GGA-PBEsol run on double perovskite Ba2MgUO6, under biaxial strain of +3% in the (111) plane finished: lowest zone-center optical phonon frequency (negative if imaginary) = -84.81 cm^-1, direction-averaged optical dielectric constant = 4.381, n∞ (orientational average) = 2.093, linear birefringence (e-ray index minus o-ray index) = -0.011
GGA-PBEsol run on PuCo2 in Fd-3m (remark: doubtful) finished: electronic DOS in a window of about ±0.2 eV centered on the Fermi energy = 2.336 states/eV per atom, spin polarization P close to the Fermi level = 74.03 %, highest spin magnetic moment among all atomic sites = 4.473 μB
PBEsol+DMFT run on SnCu3O4 in Pc finished: maximum long-time d-shell magnetic moment in the paramagnetic phase = 0.011 μB, largest instantaneous d-shell magnetic moment = 0.266 μB, quasi-particle mass in units of the bare band mass = 1.000
rVV10 run on InB2N3 in P6_3/m (remark: without LO-TO splitting) finished: ω_max(Γ) = 1096 cm^-1
GGA-PBEsol run on La6Sb3PSe2 in C2/m finished: elastic Debye temperature θD = 253.4 K
PBEsol+D3(BJ) run on CH3Br in P2_1/c finished: me* = 1.55 mₑ
r2SCAN+D3(BJ) run on AgH4C2N3Te2 in P21/c (remark: without LO-TO splitting) finished: ω_max(Γ) = 3558 cm^-1
r²SCAN run on CsCoS2 in Immm, under biaxial strain of -1.5% in the (100) plane finished: electronic DOS in a window of about ±0.2 eV centered on the Fermi energy = 0.392 states/eV per atom, spin polarization P close to the Fermi level = 54.98 %, highest spin magnetic moment among all atomic sites = 2.456 μB, ΔE vs. the undeformed cell = 1.222 meV per atom, mean in-plane normal stress in the tension-positive convention = -0.454 GPa